rhombohedral ordered Al0.2Ga0.8P0.6As0.4 in No. 160 by PET-OMat-S (machine-learned potential) => c44 38.90 GPa
B2 LiHg by DFT (PBE) => c44 24.73 GPa, ν (Hill average) 0.276, polycrystalline P-wave velocity 2.425 km s⁻¹, isotropic aggregate V_S 1.349 km s⁻¹, elastic-constant Debye temperature T_D 168.9 K